Calculated properties

| formula | case | method | result |
|---|---|---|---|
| wurtzite Al0.75Sc0.25N with Ca on 4.17% of the cation sites and Si on 4.17% of the cation sites | stress-free, one quasi-random Al32Sc12Si2Ca2N48 cell | r2SCAN+rVV10 | V per cation 22.80 Å^3; axial ratio 1.549; ⟨u⟩ 0.3918 |
| monoclinic ZrO2, space group P21/c, doped with barium (3.12% of cation sites) and containing 1.56% compensating oxygen vacancies | coherent with the (001) plane of the polar phase at -3% biaxial strain, in its own most stable orientation, one SQS supercell (Zr31BaO63) | r2SCAN+rVV10 | V per cation 33.81 Å^3; average biaxial film stress σ_f (compressive negative) -13.2 GPa |